Computed values

DD-r2SCAN gives C on N's site next to Zn on Al's site in wurtzite AlN in P63mc (in its lowest form at each charge) (remark: not checked against measurements) a relaxation volume in charge state -1 with the Fermi level at the valence band maximum of 7.6 Å3, a relaxation volume for q = -1, E_F at the CBM of 0.5 Å3, a biaxial strain coefficient of the formation energy ((001) plane, tensile strain positive) in charge state -1, Fermi energy at the valence-band maximum of -325 meV/% and a formation energy change per unit tensile strain under [100] uniaxial stress, q = -1, E_F at the valence band maximum of -116 meV/%.